Simulation summary

rev-vdW-DF2//r2SCAN+rVV10 predicts that the removal of one surface atom as TiI2(g) on reconstructed clean C54-TiSi₂(001) after adsorption of 7.7 I per nm² (1.57 nm² cell) (remark: not checked against measurements; a rebuilt layer, which a real surface needn't reach; an upper bound) has a removal energy at the easiest site found, with any ligands taken from the surface of 3.05 eV. rev-vdW-DF2//r2SCAN+rVV10 predicts that the removal of one surface atom as TiBr4(g) on otherwise bare anatase TiO₂(001) slab carrying 5.5 adsorbed HBr per nm² (1.28 nm² cell) (remark: not checked against measurements; a rebuilt layer, which a real surface needn't reach; an upper bound; the starting surface has a lower form) has a removal energy at the easiest site found, with any ligands taken from the surface of 2.72 eV. r2SCAN+rVV10 predicts that the removal of one surface atom as SiF3(g) on silicon (111) surface, fully fluorine-terminated with one F per top Si atom, after adsorbing 10.4 F per nm² (1.15 nm² cell) (remark: not checked against measurements; a rebuilt layer, which a real surface needn't reach; an upper bound) has a removal energy at the easiest site found, with any ligands taken from the surface of 2.84 eV. rev-vdW-DF2//r2SCAN+rVV10 predicts that the removal of one surface atom as Ag(g) on S-adsorbed Ag(111) (θ = 1.2 S/nm², initially adsorbate-free surface) (0.86 nm² cell) (remark: not checked against measurements; an upper bound) has a removal energy at the easiest site found, with any ligands taken from the surface of 3.01 eV. rev-vdW-DF2//r2SCAN+rVV10 gives the removal of one surface atom as NH3(g) on AlN(0001), with OH on three in four of the top Al atoms and H2O on the rest, after adsorbing 6.0 HCl per nm² (1.00 nm² cell) (remark: not checked against measurements; a rebuilt layer, which a real surface needn't reach; an upper bound; the polar slab has an unscreened field; the starting surface has a lower form) a removal energy at the easiest site found, with any ligands taken from the surface of 0.84 eV. rev-vdW-DF2//r2SCAN+rVV10 predicts that the removal of one surface atom as AlBr3(g) on initially bare amorphous Al2O3, after adsorbing 2.7 HBr per nm² (1.11 nm² cell) (remark: not checked against measurements; a rebuilt layer, which a real surface needn't reach; an upper bound; one patch of a glass that a learned potential made) has a removal energy at the easiest site found, with any ligands taken from the surface of 6.78 eV. RPBE//r2SCAN+rVV10 gives the removal of one surface atom as Ir(g) on S-adsorbed Ir(100) (θ = 10.2 S/nm², initially adsorbate-free surface) (1.18 nm² cell) (remark: not checked against measurements; an upper bound) a removal energy at the easiest site found, with any ligands taken from the surface of 7.13 eV. RPBE//r2SCAN+rVV10 predicts that the removal of one surface atom as WF4(g) on F-adsorbed W(100) (θ = 5.0 F/nm², initially adsorbate-free surface) (0.80 nm² cell) (remark: not checked against measurements; an upper bound; r2SCAN+rVV10's magnetism here may be an artefact) has a removal energy at the easiest site found, with any ligands taken from the surface of 6.91 eV. r2SCAN+rVV10 gives the removal of one surface atom as Cu(g) on F-adsorbed Cu(100) (θ = 1.0 F/nm², initially adsorbate-free surface) (1.01 nm² cell) (remark: not checked against measurements; an upper bound) a removal energy at the easiest site found, with any ligands taken from the surface of 4.52 eV. r2SCAN+rVV10 gives the removal of one surface atom as NbO2(g) on initially clean NbN(100) with 5.2 nm⁻² N exchanged for O (0.78 nm² cell) (remark: not checked against measurements; an upper bound; the slab may be too thin) a removal energy at the easiest site found, with any ligands taken from the surface of 7.46 eV. RPBE//r2SCAN+rVV10 gives the removal of one surface atom as CCl4(g) on 4H-SiC(0001) with each top Si singly capped by H, 6.1 H per nm² of which are replaced by Cl (0.98 nm² cell) (remark: not checked against measurements; an upper bound; on the hexagonally stacked one of this polytype's two terraces) a removal energy at the easiest site found, with any ligands taken from the surface of 12.41 eV. RPBE//r2SCAN+rVV10 predicts that the removal of one surface atom as H2O(g) on pristine rutile GeO₂(110) after adsorption of 3.7 HF/nm² (1.07 nm² cell) (remark: not checked against measurements; an upper bound; sensitive to the slab's thickness) has a removal energy at the easiest site found, with any ligands taken from the surface of 2.38 eV. rev-vdW-DF2//r2SCAN+rVV10 gives the removal of one surface atom as GeCl4(g) on Ge(111), with one H on each top Ge atom, after replacing 4.8 H per nm² by Cl (1.25 nm² cell) (remark: not checked against measurements; an upper bound) a removal energy at the easiest site found, with any ligands taken from the surface of 4.38 eV. RPBE//r2SCAN+rVV10 predicts that the removal of one surface atom as SrF2(g) on rearranged form of hydroxylated tetragonal SrTiO3(001), SrO-ended, with OH that bridge two Sr and lattice OH, after replacing 3.3 OH per nm² by F (1.21 nm² cell) (remark: not checked against measurements; an upper bound) has a removal energy at the easiest site found, with any ligands taken from the surface of 2.96 eV. RPBE//r2SCAN+rVV10 gives the removal of one surface atom as H2O(g) on hydroxylated monoclinic ZrO2(001), with 7.5 bridging OH per nm², after adsorbing 1.9 HF per nm² (1.07 nm² cell) (remark: not checked against measurements; an upper bound) a removal energy at the easiest site found, with any ligands taken from the surface of 0.37 eV. r2SCAN+rVV10 gives the removal of one surface atom as WO2Cl2(g) on initially clean monoclinic WO₃(001) with 5.5 HCl per nm² adsorbed (1.08 nm² cell) (remark: not checked against measurements; an upper bound) a removal energy at the easiest site found, with any ligands taken from the surface of 4.21 eV. rev-vdW-DF2//r2SCAN+rVV10 gives the removal of one surface atom as RhF3(g) on F-adsorbed Rh(111) (θ = 4.0 F/nm², initially adsorbate-free surface) (0.75 nm² cell) (remark: not checked against measurements; an upper bound; its electronic state is in doubt; r2SCAN+rVV10's magnetism here may be an artefact) a removal energy at the easiest site found, with any ligands taken from the surface of 5.73 eV. RPBE//r2SCAN+rVV10 predicts that the removal of one surface atom as NH3(g) on β-Si₃N₄(101̄0) terminated with 4.5 NH₂ and 4.5 NH per nm², at an adsorbed HF coverage of 3.0 per nm² (1.32 nm² cell) (remark: not checked against measurements; an upper bound) has a removal energy at the easiest site found, with any ligands taken from the surface of 0.04 eV. HSE06//r2SCAN+rVV10 predicts that the removal of one surface atom as CF2(g) on initially bare diamond(100), with symmetric dimers (2×1), after adsorbing 4.0 HF per nm² (1.01 nm² cell) (remark: not checked against measurements; an upper bound; r2SCAN+rVV10's magnetism here may be an artefact) has a removal energy at the easiest site found, with any ligands taken from the surface of 8.51 eV. r2SCAN+rVV10 gives the removal of one surface atom as GeO(g) on initially bare Si0.5Ge0.5(100), with buckled dimers (p(2×2)), after adsorbing 1.6 O per nm² (1.23 nm² cell) (remark: not checked against measurements; a rebuilt layer, which a real surface needn't reach; an upper bound; one random arrangement of the alloy) a removal energy at the easiest site found, with any ligands taken from the surface of 5.03 eV. rev-vdW-DF2//r2SCAN+rVV10 predicts that the removal of one surface atom as CuCl(g) on initially clean Cu₂O(111) with 9.7 adsorbed HCl molecules per nm² (1.24 nm² cell) (remark: not checked against measurements; a rebuilt layer, which a real surface needn't reach; an upper bound) has a removal energy at the easiest site found, with any ligands taken from the surface of 2.31 eV. RPBE//r2SCAN+rVV10 gives the removal of one surface atom as AsCl3(g) on Cl-covered GaAs(110) at a coverage of 11.8 Cl atoms/nm², starting from the clean surface (1.35 nm² cell) (remark: not checked against measurements; a rebuilt layer, which a real surface needn't reach; an upper bound) a removal energy at the easiest site found, with any ligands taken from the surface of 0.63 eV. HSE06//r2SCAN+rVV10 gives the removal of one surface atom as InI(g) on I-covered InP(110) at a coverage of 10.9 I atoms/nm², starting from the clean surface (1.47 nm² cell) (remark: not checked against measurements; a rebuilt layer, which a real surface needn't reach; an upper bound) a removal energy at the easiest site found, with any ligands taken from the surface of 1.47 eV. rev-vdW-DF2//r2SCAN+rVV10 gives the removal of one surface atom as SiO(g) on initially bare CoSi2(111), ending in a Si-Co-Si trilayer, after adsorbing 12.8 O per nm² (1.10 nm² cell) (remark: not checked against measurements; a rebuilt layer, which a real surface needn't reach; an upper bound) a removal energy at the easiest site found, with any ligands taken from the surface of 4.40 eV. RPBE//r2SCAN+rVV10 gives the removal of one surface atom as PdF2(g) on F-adsorbed Pd(111) (θ = 7.6 F/nm², initially adsorbate-free surface) (0.79 nm² cell) (remark: not checked against measurements; a rebuilt layer, which a real surface needn't reach; an upper bound; its electronic state is in doubt; r2SCAN+rVV10's magnetism here may be an artefact) a removal energy at the easiest site found, with any ligands taken from the surface of 2.05 eV. r2SCAN+rVV10 predicts that the removal of one surface atom as Ti(g) on S-covered TiN(100) at a coverage of 11.2 S atoms/nm², starting from the clean surface (0.71 nm² cell) (remark: not checked against measurements; a rebuilt layer, which a real surface needn't reach; an upper bound) has a removal energy at the easiest site found, with any ligands taken from the surface of 10.28 eV. r2SCAN+rVV10 predicts that the removal of one surface atom as RuBr4(g) on Br-adsorbed Ru(101̄0) (θ = 6.5 Br/nm², initially adsorbate-free surface) (0.92 nm² cell) (remark: not checked against measurements; an upper bound; its electronic state is in doubt; r2SCAN+rVV10's magnetism here may be an artefact) has a removal energy at the easiest site found, with any ligands taken from the surface of 9.98 eV. RPBE//r2SCAN+rVV10 gives the removal of one surface atom as AuCl(g) on Cl-adsorbed Au(111) (θ = 10.3 Cl/nm², initially adsorbate-free surface) (0.87 nm² cell) (remark: not checked against measurements; a rebuilt layer, which a real surface needn't reach; an upper bound) a removal energy at the easiest site found, with any ligands taken from the surface of 0.87 eV. RPBE//r2SCAN+rVV10 gives the removal of one surface atom as H2O(g) on initially bare monoclinic HfO2(-111), after adsorbing 10.7 HBr per nm² (1.31 nm² cell) (remark: not checked against measurements; a rebuilt layer, which a real surface needn't reach; an upper bound) a removal energy at the easiest site found, with any ligands taken from the surface of 0.74 eV. r2SCAN+rVV10 gives the removal of one surface atom as Mo(g) on Br-adsorbed Mo(100) (θ = 2.5 Br/nm², initially adsorbate-free surface) (0.79 nm² cell) (remark: not checked against measurements; an upper bound; r2SCAN+rVV10's magnetism here may be an artefact) a removal energy at the easiest site found, with any ligands taken from the surface of 6.49 eV. RPBE//r2SCAN+rVV10 predicts that the removal of one surface atom as Ta(g) on initially clean cubic TaN(100) with 5.2 nm⁻² of N replaced, each by 3 F (0.77 nm² cell) (remark: not checked against measurements; a rebuilt layer, which a real surface needn't reach; an upper bound; r2SCAN+rVV10's magnetism here may be an artefact; the slab may be too thin; the starting surface has a lower form) has a removal energy at the easiest site found, with any ligands taken from the surface of 7.91 eV. r2SCAN+rVV10 predicts that the removal of one surface atom as ZrF4(g) on F-covered ZrN(100) at a coverage of 9.5 F atoms/nm², starting from the clean surface (0.84 nm² cell) (remark: not checked against measurements; a rebuilt layer, which a real surface needn't reach; an upper bound; its electronic state is in doubt) has a removal energy at the easiest site found, with any ligands taken from the surface of 4.21 eV.